{"compound": "S-site-doped 2H-WS2 (P63/mmc) with an atomic ratio Cl/(S + Cl) of 1.56% (5.7×10²⁰ cm⁻³)", "system": "bulk layered crystal, periodic neutral dopants, undoped r2SCAN+rVV10 lattice, site symmetry m, no SOC", "method": "r2SCAN on r2SCAN+rVV10 geometries", "remark": "not checked against measurements; another form is close in energy, and other methods may prefer it", "conduction band velocity renormalization v/v_undoped at the nominal Fermi level for one electron per dopant (corrected for Brillouin-zone folding)": 0.88, "spectral weight of the unfolded conduction band at the level corresponding to one electron per dopant [%]": 90, "Cl character of the CB (at E_F for 1 e⁻ per dopant) [%]": 1.6, "projected weight of the undoped conduction band on the atom to be replaced, at the level one electron per dopant would reach [%]": 0.3}
{"compound": "Sn-doped AlP (F-43m, 6.25% of Al sites substituted, 1.5×10²¹ cm⁻³)", "system": "periodic dopants in charge state q = 0, undoped lattice parameters from r2SCAN, w/o SOC", "method": "LAK on r2SCAN geometries", "remark": "not checked against measurements", "v_doped/v_undoped (band velocity at the Fermi surface, supercell folding corrected)": 0.90, "unfolded spectral weight at the Fermi level [%]": 82, "projection of the band onto Sn atoms at the Fermi surface [%]": 17, "replaced-atom character of the undoped band at the Fermi surface [%]": 3.6}
{"compound": "In2O3 (Ia-3) with Mo on 1.56% of the In sites (4.8×10²⁰ cm⁻³)", "system": "periodic array of neutral dopants, site beside 6 O, at the undoped r2SCAN lattice, site symmetry -3, no spin-orbit coupling", "method": "r2SCAN", "remark": "not checked against measurements; another form is close in energy, and other methods may prefer it; dopant states pin the Fermi level, so the carrier count is an estimate", "band velocity relative to the undoped band's (corrected for the array's band folding, conduction band, at the level that 0.5 electrons per dopant would reach)": 0.95, "spectral weight kept by the unfolded band (conduction band, at the level that 0.5 electrons per dopant would reach) [%]": 93, "share of the band on Mo (conduction band, at the level that 0.5 electrons per dopant would reach) [%]": 4.3, "share of the band on the replaced atom before doping (conduction band, at the level that 0.5 electrons per dopant would reach) [%]": 1.0}
{"compound": "P6_3mc ZnO with a substitutional S_O concentration of 5.9×10²⁰ cm⁻³ (1.39% of O sites)", "system": "periodic dopants in charge state q = 0, undoped lattice parameters from r2SCAN, w/o SOC", "method": "TASK on r2SCAN geometries", "remark": "not checked against measurements", "conduction band velocity renormalization v/v_undoped at the nominal Fermi level for one electron per dopant (corrected for Brillouin-zone folding)": 1, "spectral weight of the unfolded conduction band at the level corresponding to one electron per dopant [%]": 98, "S character of the CB (at E_F for 1 e⁻ per dopant) [%]": 0.8, "projected weight of the undoped conduction band on the atom to be replaced, at the level one electron per dopant would reach [%]": 0.7}
{"compound": "Sb-doped InGaZnO4 (R3m, 4% of Zn sites, 4.9×10²⁰ cm⁻³)", "system": "crystalline, Ga and Zn in distinct layers, ordered neutral dopants, lattice constants fixed at pristine r2SCAN values, dopant site symmetry m, SOC neglected", "method": "LAK on r2SCAN geometries", "remark": "not checked against measurements", "v_doped/v_undoped (band velocity at the Fermi surface, supercell folding corrected)": 0.89, "unfolded spectral weight at the Fermi level [%]": 90, "projection of the band onto Sb atoms at the Fermi surface [%]": 2.1, "replaced-atom character of the undoped band at the Fermi surface [%]": 0.4}
{"compound": "γ-InSe:P (R3m) with 2% of Se replaced by P (3.4 × 10^20 cm^-3)", "system": "bulk layered material, dopants in the neutral charge state, periodically repeated, on the site beside 3 In below the midplane of its layer (along z), pristine-host r2SCAN+rVV10 cell, 3m point symmetry, without SOC", "method": "LAK on r2SCAN+rVV10 geometries", "remark": "not checked against measurements; another form is close in energy, and other methods may prefer it", "v_doped/v_undoped (band velocity at the Fermi surface, supercell folding corrected)": 0.97, "unfolded spectral weight at the Fermi level [%]": 71, "projection of the band onto P atoms at the Fermi surface [%]": 12, "replaced-atom character of the undoped band at the Fermi surface [%]": 1.4}
{"compound": "Ta-doped Zn2SnO4 (P4122), 12.5% Ta_Sn, 1.5×10²¹ cm⁻³", "system": "periodic dopants in charge state q = 0, undoped lattice parameters from r2SCAN, w/o SOC", "method": "TASK on r2SCAN geometries", "remark": "not checked against measurements", "v_doped/v_undoped (band velocity at the Fermi surface, supercell folding corrected)": 0.82, "unfolded spectral weight at the Fermi level [%]": 74, "projection of the band onto Ta atoms at the Fermi surface [%]": 13, "replaced-atom character of the undoped band at the Fermi surface [%]": 3.1}
{"compound": "Cd-doped cubic BN (F-43m) with 1.56% of the B sites substituted (1.3×10²¹ cm⁻³)", "system": "periodic dopants in charge state q = 0, undoped lattice parameters from r2SCAN, w/o SOC", "method": "TASK on r2SCAN geometries", "remark": "not checked against measurements", "valence-band velocity renormalisation factor relative to the pristine band, unfolded, at one hole per dopant": 0.88, "unfolded valence-band spectral weight retained at the filling level for one hole per dopant atom [%]": 73, "Cd contribution to the valence band at the one-hole-per-dopant level [%]": 2.6, "original-atom share of the valence band before doping at the one-hole-per-dopant level [%]": 0.2}
{"compound": "indium-doped α-Ga2O3, R-3c, with In substituting for 1.56% of the Ga atoms (6.5×10²⁰ /cm³)", "system": "periodic dopants in charge state q = 0, undoped lattice parameters from r2SCAN, w/o SOC", "method": "LAK on r2SCAN geometries", "remark": "not checked against measurements", "conduction band velocity renormalization v/v_undoped at the nominal Fermi level for one electron per dopant (corrected for Brillouin-zone folding)": 1, "spectral weight of the unfolded conduction band at the level corresponding to one electron per dopant [%]": 100, "In character of the CB (at E_F for 1 e⁻ per dopant) [%]": 1.5, "projected weight of the undoped conduction band on the atom to be replaced, at the level one electron per dopant would reach [%]": 0.9}
{"compound": "cubic BN (F-43m) with Si on 1.56% of the N sites (1.3×10²¹ cm⁻³)", "system": "periodic array of neutral dopants, at the undoped r2SCAN lattice, site symmetry 3m, no spin-orbit coupling", "method": "LAK on r2SCAN geometries", "remark": "not checked against measurements; another form is close in energy, and other methods may prefer it", "valence-band velocity renormalisation factor relative to the pristine band, unfolded, at one hole per dopant": 0.82, "unfolded valence-band spectral weight retained at the filling level for one hole per dopant atom [%]": 82, "Si contribution to the valence band at the one-hole-per-dopant level [%]": 0.9, "original-atom share of the valence band before doping at the one-hole-per-dopant level [%]": 1.3}
{"compound": "4H-SiC (P63mc) with Cd on 6.25% of the Si sites (3.0×10²¹ cm⁻³)", "system": "periodic array of neutral dopants, site beside 4 C (hexagonal), at the undoped r2SCAN lattice, site symmetry 3m, no spin-orbit coupling", "method": "HSE06 on r2SCAN geometries", "remark": "not checked against measurements; another form is close in energy, and other methods may prefer it", "valence-band velocity renormalisation factor relative to the pristine band, unfolded, at one hole per dopant": 0.73, "unfolded valence-band spectral weight retained at the filling level for one hole per dopant atom [%]": 61, "Cd contribution to the valence band at the one-hole-per-dopant level [%]": 0.9, "original-atom share of the valence band before doping at the one-hole-per-dopant level [%]": 1.8}
{"compound": "GaN (P63mc) with Pb on 1.39% of the Ga sites (6.1×10²⁰ cm⁻³)", "system": "periodic array of neutral dopants, at the undoped r2SCAN lattice, no spin-orbit coupling", "method": "LAK on r2SCAN geometries", "remark": "not checked against measurements", "conduction band velocity renormalization v/v_undoped at the nominal Fermi level for one electron per dopant (corrected for Brillouin-zone folding)": 0.92, "spectral weight of the unfolded conduction band at the level corresponding to one electron per dopant [%]": 82, "Pb character of the CB (at E_F for 1 e⁻ per dopant) [%]": 3.3, "projected weight of the undoped conduction band on the atom to be replaced, at the level one electron per dopant would reach [%]": 0.5}
{"compound": "heavily doped GaAs (F-43m) with 1.56% substitution of Ga by Hg ([Hg] = 3.4×10²⁰ cm⁻³)", "system": "periodic dopants in charge state q = 0, undoped lattice parameters from r2SCAN, w/o SOC", "method": "TASK on r2SCAN geometries", "remark": "not checked against measurements", "v_doped/v_undoped (band velocity at the Fermi surface, supercell folding corrected)": 0.91, "unfolded spectral weight at the Fermi level [%]": 76, "projection of the band onto Hg atoms at the Fermi surface [%]": 5.4, "replaced-atom character of the undoped band at the Fermi surface [%]": 0.4}
{"compound": "Ga-substituted cubic ZnS (F-43m) ([Ga] = 4.0×10²⁰ cm⁻³, 1.56% of Zn sites)", "system": "periodic dopants in charge state q = 0, undoped lattice parameters from r2SCAN, w/o SOC", "method": "TASK on r2SCAN geometries", "remark": "not checked against measurements", "conduction band velocity renormalization v/v_undoped at the nominal Fermi level for one electron per dopant (corrected for Brillouin-zone folding)": 0.96, "spectral weight of the unfolded conduction band at the level corresponding to one electron per dopant [%]": 91, "Ga character of the CB (at E_F for 1 e⁻ per dopant) [%]": 1.1, "projected weight of the undoped conduction band on the atom to be replaced, at the level one electron per dopant would reach [%]": 0.7}
{"compound": "InP (F-43m) with As on 6.25% of the P sites (1.2×10²¹ cm⁻³)", "system": "periodic array of neutral dopants, at the undoped r2SCAN+rVV10 lattice, no spin-orbit coupling", "method": "LAK on r2SCAN geometries", "remark": "not checked against measurements", "conduction band velocity renormalization v/v_undoped at the nominal Fermi level for one electron per dopant (corrected for Brillouin-zone folding)": 1.01, "spectral weight of the unfolded conduction band at the level corresponding to one electron per dopant [%]": 99, "As character of the CB (at E_F for 1 e⁻ per dopant) [%]": 2.2, "projected weight of the undoped conduction band on the atom to be replaced, at the level one electron per dopant would reach [%]": 2.6}
{"compound": "Zn2SnO4 (P4122) with Hf on 6.25% of the Zn sites (1.5×10²¹ cm⁻³)", "system": "periodic array of neutral dopants, site beside 6 O, at the undoped r2SCAN lattice, site symmetry 2, no spin-orbit coupling", "method": "r2SCAN", "remark": "not checked against measurements; another form is close in energy, and other methods may prefer it", "v_doped/v_undoped (band velocity at the Fermi surface, supercell folding corrected)": 0.93, "unfolded spectral weight at the Fermi level [%]": 96, "projection of the band onto Hf atoms at the Fermi surface [%]": 1.7, "replaced-atom character of the undoped band at the Fermi surface [%]": 0.8}
{"compound": "W-doped Zn2SnO4 (P4122), 12.5% W_Zn, 3.1×10²¹ cm⁻³", "system": "uncharged dopants in a regular array, each next to 6 oxygen atoms, r2SCAN lattice as before doping, point symmetry 2 at the dopant, SOC ignored", "method": "LAK on r2SCAN geometries", "remark": "not checked against measurements", "v_doped/v_undoped (band velocity at the Fermi surface, supercell folding corrected)": 0.92, "unfolded spectral weight at the Fermi level [%]": 96, "projection of the band onto W atoms at the Fermi surface [%]": 2.3, "replaced-atom character of the undoped band at the Fermi surface [%]": 2.0}
{"compound": "GaAlAs2 (P-4m2) with Zn on 3.12% of the Ga sites (3.4×10²⁰ cm⁻³)", "system": "ordered alloy, periodic array of neutral dopants, at the undoped r2SCAN lattice, no spin-orbit coupling", "method": "TASK on r2SCAN geometries", "remark": "not checked against measurements", "v_doped/v_undoped (band velocity at the Fermi surface, supercell folding corrected)": 0.96, "unfolded spectral weight at the Fermi level [%]": 92, "projection of the band onto Zn atoms at the Fermi surface [%]": 2.2, "replaced-atom character of the undoped band at the Fermi surface [%]": 0.4}
{"compound": "Si-doped InGaZnO4 (R3m, 4% of Ga sites, 4.9×10²⁰ cm⁻³)", "system": "gallium and zinc occupying different crystal layers, neutral dopant superlattice, r2SCAN cell parameters of the undoped host, SOC excluded", "method": "TASK on r2SCAN geometries", "remark": "not checked against measurements", "v_doped/v_undoped (band velocity at the Fermi surface, supercell folding corrected)": 1, "unfolded spectral weight at the Fermi level [%]": 99, "projection of the band onto Si atoms at the Fermi surface [%]": 0.4, "replaced-atom character of the undoped band at the Fermi surface [%]": 0.8}
{"compound": "heavily doped GaSb (F-43m) with 3.12% substitution of Ga by Tl ([Tl] = 5.5×10²⁰ cm⁻³)", "system": "neutral dopants in a periodic supercell, lattice constants fixed at the undoped r2SCAN+rVV10 values, without SOC", "method": "r2SCAN", "remark": "not checked against measurements", "conduction band velocity renormalization v/v_undoped at the nominal Fermi level for one electron per dopant (corrected for Brillouin-zone folding)": 1, "spectral weight of the unfolded conduction band at the level corresponding to one electron per dopant [%]": 99, "Tl character of the CB (at E_F for 1 e⁻ per dopant) [%]": 1.9, "projected weight of the undoped conduction band on the atom to be replaced, at the level one electron per dopant would reach [%]": 1.5}
{"compound": "InAlP2 (space group P-4m2) in which Be replaces 3.12% of the In atoms (3.4×10²⁰ cm⁻³)", "system": "ordered-alloy model without spin-orbit coupling, periodic arrangement of neutral dopant atoms, undoped bulk r2SCAN cell dimensions", "method": "TASK on r2SCAN geometries", "remark": "not checked against measurements", "v_doped/v_undoped (band velocity at the Fermi surface, supercell folding corrected)": 0.99, "unfolded spectral weight at the Fermi level [%]": 97, "projection of the band onto Be atoms at the Fermi surface [%]": 0.4, "replaced-atom character of the undoped band at the Fermi surface [%]": 0.5}
{"compound": "Ce-doped β-Ga2O3 (C2/m, 1.67% of Ga sites substituted, 6.3×10²⁰ cm⁻³)", "system": "periodic neutral impurity centers, 6 O in the first coordination shell, pristine r2SCAN lattice vectors, non-SOC calculation", "method": "TASK on r2SCAN geometries", "remark": "not checked against measurements; dopant states pin the Fermi level, so the carrier count is an estimate", "band velocity relative to the undoped band's (corrected for the array's band folding, conduction band, at the level that 0.5 electrons per dopant would reach)": 0.99, "spectral weight kept by the unfolded band (conduction band, at the level that 0.5 electrons per dopant would reach) [%]": 95, "share of the band on Ce (conduction band, at the level that 0.5 electrons per dopant would reach) [%]": 0.8, "share of the band on the replaced atom before doping (conduction band, at the level that 0.5 electrons per dopant would reach) [%]": 1.0}
{"compound": "α-Ga2O3 (R-3c) doped with H on 2.08% of the O sites (1.3×10²¹ cm⁻³)", "system": "periodic dopants in charge state q = 0, undoped lattice parameters from r2SCAN, w/o SOC", "method": "HSE06 on r2SCAN geometries", "remark": "not checked against measurements; the mass is rough, as the band is strongly mixed", "v_doped/v_undoped (band velocity at the Fermi surface, supercell folding corrected)": 0.71}